Crystal	Space group	Case	Method	Remark	Valence-band discontinuity ΔEv seen by holes from cubic SiC (HSE06 hybrid functional) [eV]	min(CBO, VBO) vs. cubic SiC (HSE06, most stable face) [eV]
SrTa2O6	P-31m	(10-11) surface, against: SiC	band alignment (HSE06, as a correction to r2SCAN)	about 2.2 eV less on a face of like energy	1.78	1.78